DFT results

Q: What does r2SCAN give for Sc2TeO6 [P42/mnm]?
A: The non-SOC r2SCAN band gap is 3.09 eV.

Task: estimate the r2SCAN result for InSeCl (indium selenochloride) [P2_1/c, monoclinic].
Answer: non-SOC r2SCAN band gap 2.43 eV

Q: What does r2SCAN give for C9H9Br3 [P-1, triclinic]?
A: The non-SOC r2SCAN band gap is 3.44 eV.

Task: estimate the r2SCAN result for C14H24LiP [P-1, triclinic].
Answer: non-SOC r2SCAN band gap 4.54 eV

Task: estimate the r2SCAN result for Ba2Br6KRb [R3, rhombohedral].
Answer: non-SOC r2SCAN band gap 5.19 eV

Q: What does r2SCAN give for C9H14AgN3O5 [P-1, triclinic]?
A: The non-SOC r2SCAN band gap is 1.26 eV.

Task: estimate the r2SCAN result for ClO2 (chlorine(IV) oxide) [Pbca, orthorhombic].
Answer: non-SOC r2SCAN band gap 0.97 eV

Task: estimate the r2SCAN result for ZnF2·2H2O [C2/m].
Answer: non-SOC r2SCAN band gap 5.30 eV

Task: estimate the r2SCAN result for AgN2P [I-42d, tetragonal].
Answer: non-SOC r2SCAN band gap 2.36 eV

Task: estimate the r2SCAN result for N2Po3Sr6 [I4/mmm, tetragonal].
Answer: non-SOC r2SCAN band gap 0.94 eV

Q: What does r2SCAN give for Al2Te3 (dialuminum tritelluride) [Cc, monoclinic]?
A: The non-SOC r2SCAN band gap is 1.82 eV.
Experiment gives Al2Te3 (hexagonal, P63mc) a band gap of 2.3 eV.

Q: What does r2SCAN give for Ra3TiO5 [I4/mcm]?
A: The non-SOC r2SCAN band gap is 3.23 eV.

Task: estimate the r2SCAN result for ClH3O [R3m, rhombohedral].
Answer: non-SOC r2SCAN band gap 6.00 eV

Task: estimate the r2SCAN result for CdO6Pt3 [Cmmm, orthorhombic].
Answer: non-SOC r2SCAN band gap 0.43 eV

Q: What does r2SCAN give for Cl6InRb2Tl3 [C2/m, monoclinic]?
A: The non-SOC r2SCAN band gap is 2.72 eV.

Task: estimate the r2SCAN result for CaF3H [Cmce, orthorhombic].
Answer: non-SOC r2SCAN band gap 8.48 eV